DFT results

[r2SCAN+rVV10] hydroxylated α-Al2O3(0001), with 15.3 bridging OH per nm², loss peak (mostly the O-H stretch of OH bonded to two Al) in the infrared difference spectrum (after less before, reacting groups only, field normal to the surface, 20 cm-1 line width) of the step Ru(chd)(CO)3 → Ru(chd)(CO)2* + CO (chd = 1,3-cyclohexadiene), 1.4 nm² cell (remark: not checked against measurements; the product may have lower forms): integrated IR intensity of a single line as high as the loss peak, per cell = 7.2 km/mol
[r2SCAN+rVV10] amorphous InGaZnO4 slab bearing 6.9 OH per square nanometer of surface, loss peak (mostly the O-H stretch of OH bonded to Ga and Mo) in the infrared difference spectrum (after less before, reacting groups only, field normal to the surface, 20 cm-1 line width) of the step O-MoO2Cl* + H2O → O-MoO2(OH)* + HCl (earlier: MoO2Cl2 binds at O-H and loses Cl as HCl), cell covering 1.2 square nanometres (remark: not checked against measurements; one small patch, and a learned potential made the glass; the product may have lower forms): integrated IR intensity of a single line as high as the loss peak, per cell = 4.2 km/mol